Simulation summary

1. B₂Ta₃ in P4/mbm, tetragonal, (110) facet, Ta-terminated, with 2 Ta beneath and, on the other side, B-terminated, with Ta₂B₂ beneath: r2SCAN mean specific surface energy 3.57 J/m², mean surface stress (f_xx + f_yy)/2 (tension positive) 3.5 N/m
2. Zn2SnSiAs4 in I-4, (101) surface, ending in half a plane of Zn over As: r2SCAN mean specific surface energy 0.83 J/m², mean surface stress (f_xx + f_yy)/2 (tension positive) 0.7 N/m
3. N₅Sc₄Ti in I4/mmm, tetragonal, (101) facet, terminated by a half layer of Sc, with N, Sc, N, Sc, N and Sc beneath and, on the other side, terminated by a half layer of Sc, with N and Ti beneath: r2SCAN mean specific surface energy 2.96 J/m², mean surface stress (f_xx + f_yy)/2 (tension positive) -0.5 N/m
4. FePd₅ in Cmmm, orthorhombic, (001) facet, terminated by 3 Pd, with FePd₂ beneath and, on the other side, FePd₂-terminated, with 3 Pd beneath: r2SCAN mean specific surface energy 1.77 J/m², mean surface stress (f_xx + f_yy)/2 (tension positive) 2.0 N/m